According to r²SCAN, WGe [No. 198] has an atomic volume of 15.4 Å^3/atom.
According to r2SCAN+rVV10, a neutral vacant selenium site (next to 3 Sb) in GeSb2Se2Te2 [No. 160] (28 atoms/cell) has a calculated energy separation between the highest filled and lowest empty states of 0.000 eV.
At the HSE06@PBE level, Li4PH(001) surface [No. 88] (film thickness 9.0 Å) shows a calculated E_gap of 2.18 eV.
At the PET-OMAD-S (machine-learned potential) level, a carbon dopant on a nitrogen site in CaN2 (calcium diazenide) [No. 139] (1 out of 16) shows an energy of substitution of 0.44 eV.
According to PBEsol+D3(BJ), a sheet of InSbSTe2 [R3m] (2 layers) (remark: doubtful) has an E_vac − E_VBM of 5.55 eV.
According to MACE-MPA-0 (machine-learned potential), ordered Mg0.25Zn0.75O [No. 36] has a formation energy from the elements of -1.87 eV/atom.
At the PBEsol level, the (001) facet of galena (lead sulfide) [No. 225] (film thickness 14.8 Å) shows a CBM depth below vacuum of 3.64 eV. Experimentally, PbS (Fm-3m) has an electron affinity of 4.6 eV (300 K).
According to PBE0@PBE, neutral arsenic on the indium site in In2AlPAs2 [No. 8] (30 atoms/cell) has a calculated maximum gap around the Fermi energy of 1.783 eV and a calculated energy separation between the highest filled and lowest empty states of 1.783 eV.
According to PBEsol, a neutral magnesium self-interstitial in cubic magnesium stannide (supercell of 24 atoms, under tin-rich conditions) (remark: doubtful) has an energy of formation of 0.90 eV.
At the revTPSS level, the (001) facet of LiAlO2 (lithium aluminate) [No. 92] (film thickness 6.3 Å) (remark: doubtful: it includes the strain energy of another functional's geometry) shows a surface energy per unit area of 1.63 J/m^2.
According to PBE, a neutral vacant sulfur site (site 1 of 4) in ordered Hf0.75Zr0.25S2 [No. 164] (36-atom simulation cell, with respect to the elemental phases) (remark: doubtful: it includes the strain energy of another functional's geometry) has an energy of formation of 3.79 eV.
At the r2SCAN+D3(BJ) level, a neutral vacant tin site in ordered Sn0.25Si0.75C [No. 215] (64-atom simulation cell, with respect to the elemental phases) shows an energy of formation of 5.28 eV.